Crystal & Space group & Functional & Density-of-states mass of conduction electrons [m0] & Effective density of states for electrons at T = 300 K [cm⁻³] & ΔE to next CB (same spin) [eV] & Effective mass (holes) [m0] & m$_{dh}$* [m0] & 300 K effective density of valence-band states N$_V$ [cm⁻³] \\
\hline
La$_2$Fe$_2$S$_5$ & Cmc2$_1$, no. 36 & DFT (r2SCAN) & 5.9 & 3.6e+20 & 0.13 & 1.7 & 3.8 & 1.9e+20 \\